Simulation summary

| Crystal | Symmetry | Method | Modulus of rigidity (G) [GPa] | Young's modulus [GPa] |
|---|---|---|---|---|
| HoPaO4 | No. 131 | r2SCAN | 93 | 245 |
| Ac2MgZrTe6 | No. 14 | r2SCAN+rVV10 | 22 | 57 |
| Ti16V7SiO40 | No. 2 | r2SCAN+U | 86 | 225 |
| Mg6ZnIn5 | P2/m | r2SCAN | 21 | 54 |